Calculated properties

Q: What does LAK on r2SCAN geometries give for a Ga atom (neighbours O at 1.83, 1.87 and 1.88 Å; H at 1.66 Å; nearest metal Ga at 2.95 Å; 1.66 Å from the defect) at an O vacancy holding one H (charge 0; as H on metal; the missing O was bonded to 1 In, 1 Ga and 2 Zn; nearest metals Ga at 1.9 Å, Zn at 2.0 Å, In at 2.2 Å, Zn at 2.7 Å and Ga at 3.5 Å) in low-density amorphous structure of InGaZnO4 at 5.53 grams per cubic centimetre (remark: a learned potential made the glass; it may ionize in a larger cell; this form is never the stable one in HSE06)?
A: The integrated s spin density within the atom's PAW sphere is 0.006 electrons, the p-electron spin moment of the atom within its PAW sphere is 0.008 electrons and the nd↑ − nd↓ in the atom's PAW sphere is 0.002 electrons.

Q: What does HSE06-D3(BJ)//r2SCAN+rVV10 give for the reaction O-H* + SiH3Cl → O-SiH2Cl* + H2 on amorphous SiO2 with 4.1 OH per 100 Å² of surface (1.45 nm² cell) (remark: not checked against measurements; one patch of a glass that a learned potential made; the slab has a lower form)?
A: The ΔE_rxn (separated reactants → adsorbed products) is -0.92 eV, the ΔEr for non-interacting reactants going to non-interacting products is -0.85 eV, the overall energy change from isolated reactants to isolated products (with annealing of the surface) is -1.05 eV and the ΔE_des (gaseous product) is 0.07 eV.

Task: estimate the r2SCAN+rVV10 result for a free-standing (001) film of 4 cation layers cut from tetragonal (P42/nmc) HfO2 (indexed on a 3.6 × 3.6 × 5.2 Å cell, in-plane lattice relaxed, with areas as cut, bare) (remark: not checked against measurements; the film left that phase as it relaxed, and what it became depends on the search).
Answer: effective coordination number in cation layer 1 from the surface, averaged over both faces 5.2 and effective coordination number in cation layer 2 from the surface, averaged over both faces 6.3

Q: What does r2SCAN+rVV10 give for a C atom (in C2H5; bonded to 3 H and C; one of 2 alike) of reacted GaEt3 (split into C2H5Ga (on Ru) and 2 × C2H5 (on Ru)) on bare Ru(0001) (coverage 0.99 per nm²) (remark: other products may be lower)?
A: The shortest C-H bond distance is 1.09 Å, the longest C–H bond is 1.10 Å, the internuclear distance of the carbon-carbon bond is 1.54 Å and the perpendicular height above the outermost heavy atom of the adsorbate-free substrate is 3.0 Å.